{"compound": "MgCuZn3", "space_group": "Cmcm", "method": "DFT (r2SCAN)", "absorption of a small sphere in water (400 to 700 nm) [μm²/μm³]": 9.2, "absorption of a small sphere in water (700 to 1350 nm) [μm²/μm³]": 2.1}